{"formula": "cubic BaSrYTaO6", "sg": "F-43m, #216", "xc": "SevenNet-l3i5 (machine-learned potential)", "volume [Å³/atom]": 15.3}
{"formula": "rhombohedral magnesium cadmium tin oxide (MgCdSn2O6)", "sg": "R3, #146", "case": "+1.5% uniaxial strain along [0001]", "xc": "GGA-PBEsol", "effective mass of electrons [m0]": 0.22}